DFT results

AuBiAs (P3m1) was studied in r²SCAN, where its states at the Fermi level per eV per atom of its element (Au 5d) equals 0.12, its states at the Fermi level per eV per atom of its element (Bi 6s) equals 0.034, its states at the Fermi level per eV per atom of its element (Bi 6p) equals 0.46, its states at the Fermi level per eV per atom of its element (As 4s) equals 0.037 and its states at the Fermi level per eV per atom of its element (As 4p) equals 0.69. Ba4AlIr2O10 (Cmc21) was studied in HSE, where its theoretical least direct gap equals 1.19 eV. BaP2S6 (C2/c) was studied in r2SCAN+rVV10, where its mean Bader charge (Ba) equals 1.57 e, its mean Bader charge (P) equals 1.69 e and its mean Bader charge (S) equals -0.83 e. Within r²SCAN, Pd₃CuGa₄ (R3) is found to have a permittivity at 633 nm (ε1) of 2.8 and a permittivity at 633 nm (ε2) of 32. Within r²SCAN, SrAlF₆ (R3̄m) is found to have a reflectance (450 nm) of 1 %, a reflectance (550 nm) of 4 %, a reflectance (633 nm) of 13 % and a reflectance (650 nm) of 12 %. Sr8ON3 (P63mc) was studied in HSE, where its theoretical band gap equals 0.00 eV. Within r²SCAN, HfFePt₂ (P4/mmm) is found to have a states at the Fermi level of 0.38 per eV per atom. La₂BiNiO₆ (P2₁/c) was studied in r2SCAN+U, where its elastic constant (C44) equals 65.0 GPa, its elastic constant (C55) equals 47.4 GPa, its elastic constant (C66) equals 55.2 GPa, its elastic constant (C15) equals 0.2 GPa, its elastic constant (C25) equals 7.3 GPa and its elastic constant (C35) equals -8.4 GPa.